crystal & case & method & remark & result \\
\hline
surface reaction N2H4(ads) → 2 NH2(ads) on Ir(111) with 1.9 preadsorbed Cp ligands per nm² & supercell area of 1.61 nm² & harmonic transition-state theory on RPBE//rev-vdW-DF2 & the layer has a lower arrangement that the search missed & log10 of the forward rate constant in s⁻¹ at 200 °C 6.2; log10 of the forward rate constant in s⁻¹ at 300 °C 7.2; log10 of the forward rate constant in s⁻¹ at 400 °C 7.9 \\
the reaction Ru(dmpd)2* + O* → Ru(CH3C(CH2)CC(CH2)CH3)(dmpd)* + OH* on Ru(10-11) & dmpd: 2,4-dimethylpentadienyl & harmonic transition-state theory on RPBE//rev-vdW-DF2 & - & log10(k_f/s⁻¹) at 200 °C, per site at unit coverages 3.6; log10(k_f/s⁻¹) at 300 °C, per site at unit coverages 5.3; log10(k_f/s⁻¹) at 400 °C, per site at unit coverages 6.5 \\
the reaction TaF5* → TaF4* + F* on Si-terminated TaSi2(10-12) precovered with 6.5 CH3 per nm² & 1.53 nm² cell & harmonic transition-state theory on rev-vdW-DF2 & this method missed its lab check on clean surfaces' barriers; the surface itself rearranges; the layer rearranges into a higher form than its reference, and a lower one may exist; getting through the layer probably has a higher barrier; may be too fast, as any rise to the separated fragments isn't counted & log10 of the forward rate constant in s⁻¹ at 200 °C 4.2; log10 of the forward rate constant in s⁻¹ at 300 °C 5.5; log10 of the forward rate constant in s⁻¹ at 400 °C 6.4; base-10 logarithm of the reaction probability per incident gas molecule at 300 °C, if not blocked by the layer -7.4 \\
reaction Al(CH3CH(CH2)CH3)3* → Al(CH3CH(CH2)CH3)2* + CH3CH(CH2)CH3* on Al/Ni-terminated NiAl(110) precovered with 3.0 (EtCp) per nm² & supercell area of 1.64 nm² & harmonic transition-state theory on RPBE//rev-vdW-DF2 & only an estimate, as no saddle converged; may be too fast, as any rise to the separated fragments isn't counted; the reactant is unbound in this method, so this means little & log10 of the forward rate constant in s⁻¹ at 200 °C -27.4; log10 of the forward rate constant in s⁻¹ at 300 °C -20.7; log10 of the forward rate constant in s⁻¹ at 400 °C -16.0 \\